First-principles data

[DFT-HSE06] NaLi2Rh3S6 (R-3, No. 148), +0.8% axial strain in the [0001] direction: mean atomic volume = 16.5 Å³/atom
[DFT-r2SCAN] Sc3RuCoGa4 (P-6, No. 174), (0001) biaxial strain, ε = -2.4%: calculated energy gap = 0.00 eV